Computed values

r2SCAN run on F-modified H-Si(111) (originally one H on each top Si, 0.9 F/nm² in place of H), recoil ejection of F from the surface, outermost F atom with 1 F-Si bond to the surface, recoil along the outward surface normal, 1.15 nm² cell, 0 K (remark: on a coarse k-mesh that may miss the band edges) finished: calculated band gap Eg of the slab prior to recoil = 1.45 eV
r2SCAN run on (2×1)-reconstructed Si₀.₅Ge₀.₅(100) surface with one H bonded to each dimer atom and 3.3 HCl per nm² added afterward, recoil ejection of SiCl3 from the surface, SiCl₃ launched as a whole along the outward normal, its Si having 1 bond to surface Ge and lying 1.19 Å below the outermost atom, 1.22 nm² surface cell, T = 0 K (remark: on a coarse k-mesh that may miss the band edges) finished: calculated band gap Eg of the slab prior to recoil = 1.85 eV